formula	symmetry	case	functional	remark	result
ordered Sc0.5In0.25Al0.25N	C2/m, monoclinic	-2.4% uniaxial strain along [100]	DFT-PBEsol	without LO-TO splitting	highest-frequency Γ mode without LO–TO splitting 656 cm⁻¹
Ga2Al4PNAs4	Cm, monoclinic	+4.5% shear strain between [001] and [010]	DFT-r2SCAN	-	minimum optical phonon frequency ω_min at the Γ point (imaginary modes negative) 81.72 cm⁻¹
Cu3VSe3Te	R3m	-	LDA+U	without LO-TO splitting	highest-frequency Γ mode without LO–TO splitting 356 cm⁻¹
Tl2SBr6	Fm-3m, cubic	-	DFT-r2SCAN	-	cell volume per atom 30 Å3/atom
Ba3CaTe4	Cmmm	-1% biaxial strain in the (001) plane	optB88-vdW	-	cell volume per atom 40 Å3/atom
Y2BiO2	I4/mmm, tetragonal	+3% uniaxial strain along [100]	r2SCAN+SOC	doubtful	strain energy 3.482 meV per atom
α-Zn2V2O7	C2/c	-0.5% uniaxial strain along [001]	DFT (LDA)	-	computed direct band gap 2.499 eV
CaAl2Si2-type BaCd2As2	P-3m1, trigonal	at 2 GPa	LAK	-	cell volume per atom 28 Å3/atom
Cu2TlGaSe4	I-42m, tetragonal	-	N12	-	arithmetic mean of the Voigt and Reuss shear moduli 23.92 GPa; E_Hill 62.95 GPa; C11 77.11 GPa; C12 46.62 GPa; C13 47.80 GPa; C33 74.88 GPa
Ca6Si2O	Fm-3m, cubic	-	DFT-r2SCAN	doubtful	orientationally averaged effective hole mass (harmonic average) 0.585 m0
Cs2SrF4	I4/mmm, tetragonal	-	HSE06+BSE	-	binding energy of the lowest zero-momentum exciton 1.375 eV; lowest bright exciton energy 6.245 eV; refractive index n at 589 nm with electron-hole interaction 1.571
B5N2P2As	Imm2, orthorhombic	-	DFT-r2SCAN	without LO-TO splitting	highest-frequency Γ mode without LO–TO splitting 933 cm⁻¹
SrInAlSe4	P4/nbm, tetragonal	-	r2SCAN+D3(BJ)-ATM	-	cell volume per atom 28 Å3/atom
ordered Hf0.25Zr0.75Ge	Cm, monoclinic	-	DFT-r2SCAN	-	ρ_calc 8.287 g/cm³; average nearest-neighbor distance 2.676 Å; cell parameter a 7.617 Å; b-axis length 7.733 Å; unit-cell edge length c 5.399 Å; angle β between the conventional lattice vectors a and c 110.6 deg
BaIr2Ni	R3m, rhombohedral	-	PET-OMat-S (machine-learned potential)	-	formation energy per atom -0.1 eV/atom
Sc2AsTe	R-3m	-	DFT-HSE06	doubtful: it includes the strain energy of another functional's geometry	formation energy per atom -1.5 eV/atom